Computed values

ZnPdLu2O6 (R-3, No. 148) by WC => computed electronic band gap 1.6 eV